First-principles data

r2SCAN+rVV10 predicts that monoclinic C₆H₂N₃Cl₃ [P2₁, monoclinic] has a number of electrons in occupied 3p states per Cl atom of 5.0 and a barycentre of the filled part of the Cl 3p band referenced to the valence band edge Ev of -3.40 eV. r2SCAN meta-GGA predicts that Li3Pt2As [I41/amd] has a number of electrons in occupied 5d states per Pt atom of 9.1, a centroid of the occupied Pt 5d PDOS (EF = 0) of -3.25 eV, a number of electrons in occupied 4s states per As atom of 1.7, a centroid of the occupied As 4s PDOS (EF = 0) of -11.61 eV, a number of electrons in occupied 4p states per As atom of 4.0 and a centroid of the occupied As 4p PDOS (EF = 0) of -3.98 eV. r2SCAN+rVV10 predicts that rhombohedral KTlAl₂Cl₈ [R-3, rhombohedral] has a number of electrons in occupied 3p states per K atom of 6.0, a barycentre of the filled part of the K 3p band referenced to the valence band edge Ev of -11.11 eV, a number of electrons in occupied 6s states per Tl atom of 2.0, a barycentre of the filled part of the Tl 6s band referenced to the valence band edge Ev of -2.24 eV, a number of electrons in occupied 6p states per Tl atom of 0.6 and a number of electrons in occupied 3p states per Al atom of 1.5. r2SCAN meta-GGA gives Pu2Pd2In [P4/mbm] a number of electrons in occupied 6d states per Pu atom of 2.2, a centroid of the occupied Pu 6d PDOS (EF = 0) of -2.66 eV, a number of electrons in occupied 5f states per Pu atom of 5.4, a centroid of the occupied Pu 5f PDOS (EF = 0) of -1.03 eV, a number of electrons in occupied 4d states per Pd atom of 9.2 and a centroid of the occupied Pd 4d PDOS (EF = 0) of -3.56 eV. r2SCAN meta-GGA gives CaPdZn [P-62m] a number of electrons in occupied 4d states per Pd atom of 9.7, a centroid of the occupied Pd 4d PDOS (EF = 0) of -3.13 eV, a number of electrons in occupied 3d states per Zn atom of 10 and a centroid of the occupied Zn 3d PDOS (EF = 0) of -7.28 eV. r2SCAN meta-GGA predicts that monoclinic YPdZn [C2/m, monoclinic] has a number of electrons in occupied 4d states per Y atom of 2.2, a centroid of the occupied Y 4d PDOS (EF = 0) of -2.26 eV, a number of electrons in occupied 4d states per Pd atom of 9.4, a centroid of the occupied Pd 4d PDOS (EF = 0) of -3.37 eV, a number of electrons in occupied 3d states per Zn atom of 10 and a centroid of the occupied Zn 3d PDOS (EF = 0) of -7.37 eV. r2SCAN+rVV10 predicts that C21H15BrO [P-1] has a number of electrons in occupied 4p states per Br atom of 5.0 and a barycentre of the filled part of the Br 4p band referenced to the valence band edge Ev of -2.61 eV. r2SCAN meta-GGA predicts that tetragonal La₂ScPd₉ [P4/mmm, tetragonal] has a number of electrons in occupied 4d states per Pd atom of 9.3 and a centroid of the occupied Pd 4d PDOS (EF = 0) of -2.68 eV.